DFT results

With LDA (VWN), we obtain for a sheet of FeGa2S4 in P-3m1 (2 layers) a magnetic moment of 0.52 μ_B/atom. With PBE, we obtain for a (110)-oriented surface of CsCl-type CoTi (10.5 Å thick film) a magnetic moment of 0.15 μ_B/atom. With LDA, we obtain for a (001) slab of GdSb (thickness ≈ 9 Å, Lu substituted for the outermost Gd) a magnetic moment of 1.17 μ_B/atom. With PBE, we obtain for a (0001)-oriented surface of hcp Ni (10.2 Å thick film) a magnetic moment of 0.64 μ_B/atom. With r2SCAN+rVV10, we obtain for a sheet of CdI2-type FeBr2 in P-3m1 (3 layers) a magnetic moment of 1.33 μ_B/atom. With PBEsol, we obtain for a (100)-oriented surface of CoCu in #12 (12.1 Å thick film) a magnetic moment of 0.78 μ_B/atom. With LDA, we obtain for a (001)-oriented surface of NiWO4 in #13 (7.3 Å thick film) a magnetic moment of 0.32 μ_B/atom. With optB86b-vdW, we obtain for a (110) slab of NiFe (≈9-Å-thick layer, film plane {100} in the underlying cubic frame, outermost Fe exchanged for Cu) a magnetic moment of 1.13 μ_B/atom.